First-principles data

| formula | method | C-N bond length within the adsorbate [Å] |
|---|---|---|
| Mo(CH3C(CH2)(CH3)N) adsorbed on Mo(111) | rev-vdW-DF2 | 1.49 |
| CHC(CH)N adsorbed on Si-terminated CoSi2(111) | rev-vdW-DF2 | 1.33 |
| CH<sub>2</sub>CHN/NiAl(110) with mixed Al/Ni termination | rev-vdW-DF2 | 1.34 |
| Al(N(CH<sub>3</sub>)<sub>2</sub>)(C<sub>2</sub>H<sub>5</sub>) on the Al-terminated Al<sub>3</sub>Ta(110) surface | rev-vdW-DF2 | 1.48 |